DFT results

B3LYP gives ThCa26C27Se9 in P-6m2 a mean atomic volume of 19.7 Å3/atom.
r2SCAN+rVV10 gives ZrMg3Ca6Li2S12 in C2/m a computed bandgap of 2.22 eV.
r2SCAN+U gives BaMg6Al6Ti2O20 in R-3 a modulus of elasticity in shear of 99 GPa and a modulus of elasticity in tension of 249 GPa.
r2SCAN meta-GGA gives the (221) surface of NbTcOsAl in F-43m a surface energy of 3.03 J m-2.